Simulation summary

1. TaC [P-62m, #189], under biaxial strain of -1% in the (10-10) plane: r2SCAN length of lattice vector c 2.971 angstrom, calculated density 13.21 g/cm³, mean distance to the closest neighbouring atom 2.156 angstrom, minimum distance from C to its nearest neighbors 2.134 angstrom, distance from C to its farthest first-shell neighbor 2.208 angstrom, strain perpendicular to the (10-10) plane 1.697 %; vs observed: unstrained TaC (NaCl type, Fm-3m): density = 14.49 g/cm³
2. Zr3Sr4O10 [I4/mmm, #139], +3% [100] uniaxial strain: HSE06 length of lattice vector c 29.00 angstrom, calculated density 5.119 g/cm³, mean distance to the closest neighbouring atom 2.206 angstrom, minimum distance from Zr to its nearest neighbors 2.051 angstrom, distance from Zr to its farthest first-shell neighbor 2.130 angstrom, average Poisson strain -0.569 %
3. TaLaMg2O6 [R-3, #148], +2% [11-20] uniaxial strain: HSE06 length of lattice vector c 14.25 angstrom, calculated density 5.972 g/cm³, mean distance to the closest neighbouring atom 2.040 angstrom, minimum distance from Ta to its nearest neighbors 1.994 angstrom, distance from Ta to its farthest first-shell neighbor 2.002 angstrom, average Poisson strain -0.526 %
4. cinnabar (HgS) [P3221, #154], under biaxial strain of -1.5% in the (11-20) plane: HSE06+D3 length of lattice vector c 9.475 angstrom, calculated density 7.769 g/cm³, mean distance to the closest neighbouring atom 2.368 angstrom, minimum distance from Hg to its nearest neighbors 2.368 angstrom, strain perpendicular to the (11-20) plane 0.817 %; vs observed: unstrained HgS (red, P3121): density = 8.09 g/cm³ (298 K); unstrained HgS (α, cinnabar, P3121): a = 4.149, c = 9.495 Å
5. HfGeO4 [I41/a], +2.4% biaxial strain in the (110) plane: r2SCAN length of lattice vector c 10.73 angstrom, calculated density 8.264 g/cm³, mean distance to the closest neighbouring atom 1.836 angstrom, minimum distance from Ge to its nearest neighbors 1.777 angstrom, distance from Ge to its farthest first-shell neighbor 1.794 angstrom, strain perpendicular to the (110) plane -1.873 %; vs observed: unstrained HfGeO4 (scheelite, I41/a): a = 4.85, c = 10.5 Å
6. Al4Pt2Ti [R-3m, #166], under biaxial strain of +0.75% in the (11-20) plane: r2SCAN length of lattice vector c 21.04 angstrom, calculated density 8.162 g/cm³, mean distance to the closest neighbouring atom 2.554 angstrom, minimum distance from Ti to its nearest neighbors 2.725 angstrom, distance from Ti to its farthest first-shell neighbor 3.015 angstrom, strain perpendicular to the (11-20) plane -0.697 %
7. ordered Ge0.5Si0.5O2 [P-421m, #113], under biaxial strain of +0.8% in the (100) plane: PBEsol length of lattice vector c 5.625 angstrom, calculated density 5.247 g/cm³, mean distance to the closest neighbouring atom 1.803 angstrom, minimum distance from O to its nearest neighbors 1.786 angstrom, distance from O to its farthest first-shell neighbor 1.892 angstrom, strain perpendicular to the (100) plane -0.794 %
8. Hf2Si [I4/mcm, #140], -1.5% [100] uniaxial strain: r2SCAN length of lattice vector c 5.186 angstrom, calculated density 11.64 g/cm³, mean distance to the closest neighbouring atom 2.712 angstrom, minimum distance from Si to its nearest neighbors 2.593 angstrom, distance from Si to its farthest first-shell neighbor 2.785 angstrom, average Poisson strain 0.365 %; vs observed: unstrained Hf2Si (C16, I4/mcm): density = 11.7 g/cm³ (X-ray density); unstrained Hf2Si (tetragonal, I4/mcm): a = 6.48, c = 5.21 Å